Crystal & Symmetry & System & Theory & Remark & Result \\
\hline
gaseous TaCl4(OCH2CF3) & - & name: tetrachloro(2,2,2-trifluoroethoxo)tantalum & binary-encounter-Bethe (BEB) theory on Hartree-Fock orbitals with an ωB97M-V threshold & not checked against measurements; Hartree-Fock's electronic state may differ from DFT's & σ$_{ion}$ (total, electron impact, 100 eV) 21.8 Å²; σ$_{ion}$ (total, electron impact, 200 eV) 18.2 Å²; σ$_{ion}$ (total, electron impact, 500 eV) 11.1 Å²; σ$_{ion}$ (total, electron impact, 1000 eV) 6.87 Å² \\
AlN & - & substitutional Ni on the Al site (NiAl), lowest-energy configuration for each charge state & DD-r2SCAN & not checked against measurements & relaxation volume in charge state -1 with the Fermi level at the valence band maximum 4.0 Å³; charge-state -1 relaxation volume, Fermi level pinned to the conduction band edge -3.0 Å³; linear strain dependence of the formation energy under in-plane biaxial tension on (001), defect charge -1, Fermi level pinned at the valence band edge -205 meV/%; minimum ∂E$_{form}$/∂ε over orientations, uniaxial tension along [100] with lateral relaxation, charge state -1, Fermi level at E$_{v}$ -79 meV/%; max ∂E$_{form}$/∂ε for [100] uniaxial stress, tension positive, maximum taken over orientations, charge state q = -1, ε$_{F}$ = VBM -61 meV/% \\
Fe-doped polar orthorhombic ZrO$_{2}$ (Pca2₁) with Fe on 18.8% of cation sites and charge-compensating vacancies on 4.69% of O sites & - & zero stress, one Zr$_{26}$Fe$_{6}$O$_{61}$ special quasirandom structure (SQS) & DFT-PBEsol & not checked against measurements & unit-cell edge length a 5.235 Å; lattice constant b 5.018 Å; c-axis length 5.060 Å \\
wurtzite Al$_{0.67}$Sc$_{0.33}$N with germanium substituted on 12.5% of cation sites and a compensating cation-vacancy concentration of 4.17% of cation sites & - & zero stress, one Al$_{24}$Sc$_{16}$Ge$_{6}$N$_{48}$ special quasirandom structure (SQS) & hybrid DFT (HSE06) & this method missed its lab check & calculated E$_{g}$ (counting any defect levels) 3.48 eV \\
monoclinic HfO$_{2}$ & P2$_{1}$/c, #14 & substitutional As on the O site (AsO), net charge 0, electron spin 1/2, host O site with 3 bonds to Hf averaging 2.08 Å, symmetry close to C1 & PBEsol on HSE06 geometries & this charge is never the stable one & total spin-up minus spin-down population of the As atoms 0.51 electrons; total spin-up minus spin-down population of the Hf atoms 0.13 electrons; total spin-up minus spin-down population of the O atoms 0.35 electrons \\
gas-phase DEA reaction RuCl3 + e⁻ → RuCl2 + Cl⁻ & - & - & CCSD(T)//ωB97X-D3(BJ) & not checked against measurements & thermodynamic threshold (T = 0 K) -1.19 eV \\
Si-terminated TaSi$_{2}$(10-12) with an adlayer of Cl atoms & - & surface cell area 1.53 nm² & rev-vdW-DF2 & the surface itself rearranges & work function of the adsorbate-covered surface at 7.9 per nm² 5.36 eV; adsorbate Bader charge, averaged over the adlayer, at 7.9 adsorbates/nm² -0.68 e; work function of the adsorbate-covered surface at 11.1 per nm² 5.61 eV; adsorbate Bader charge, averaged over the adlayer, at 11.1 adsorbates/nm² -0.67 e \\
4H-SiC & P6$_{3}$mc, #186 & interstitial C complexed with an O interstitial ($\mathrm{C_{i}}$–$\mathrm{O_{i}}$), 4H polytype, charge +2, on the C site with 4 Si at 1.88 to 1.90 Å, atom: C with 2 C at 1.39 to 1.43 Å and 1 Si at 1.75 Å, part of the defect & r2SCAN ΔSCF & such values missed their lab check & C 1s BE shift referenced to the mean over C sites in the pristine host 2.25 eV; initial-state component of the C 1s XPS chemical shift, referenced to the mean of all carbon sites in the defect-free crystal 2.64 eV; screening contribution to the C 1s binding-energy shift vs. the carbon site average in the pristine crystal -0.39 eV \\
tetragonal Au$_{3}$Cd$_{5}$ & I4/mcm, #140 & relaxed using the r2SCAN functional & hybrid DFT (HSE06) & - & resistivity–mean free path product for transport along a, constant-λ approximation 24.8 ×10⁻¹⁶ Ω m²; product of bulk resistivity and electron mean free path for current along c, with constant mean free path 22.1 ×10⁻¹⁶ Ω m²; ρ×λ figure of merit (constant mean free path, from the isotropic average of the conductivity tensor) 23.8 ×10⁻¹⁶ Ω m² \\
amorphous InGaZnO4 (cooled at 3 K/ps) & - & O atom (bonded to 1 In, 1 Ga and 1 Zn; 3.88 Å from the defect) at an O vacancy (charge 0; the missing O was bonded to 2 In and 1 Zn; nearest metals Zn at 1.6 Å, In at 1.9 Å, In at 1.9 Å, Ga at 3.3 Å and Zn at 3.6 Å) & DFT (r2SCAN) & such values missed their lab check; a learned potential made the glass & ¹⁷O quadrupole coupling constant (C_Q) 3.22 MHz; asymmetry η$_{Q}$ of the quadrupole coupling tensor 0.56 \\
gas-phase reaction Al(N(CH3)2)(CH3)2 → Al(N(CH3)2)(CH3) + CH3 & - & - & RPBE//PBE0-D3(BJ) & not checked against measurements & ΔH_298K of reaction 306.8 kJ/mol \\
GaAs & - & - & HSE06 (partly with r2SCAN force constants) + Boltzmann transport (3- and 4-phonon scattering) & only informally compared with measurements & phonon thermal conductivity of the isotopically pure crystal at 300 K 47.4 W/m·K \\